DFT results

amorphous SnO2, reaction Sn-O + HBr → Sn-Br + H-O of one molecule with one Sn-O bond, at one 2.05 Å bond picked as typical, with the attacked Sn bonded to 6 O, and the leaving O to 3 Sn at angles of 102° and 130° to the bond, in the product by r2SCAN+rVV10 (remark: a learned potential made the glass; other bonds change too) -> Sn–O distance (attacked atom to leaving atom) 3.24 Å, r(Sn_attacked–Br_molecule) 2.64 Å, d(Br_molecule–H_transferred) 3.05 Å, distance d(O–H) between the leaving and transferred atoms 1.02 Å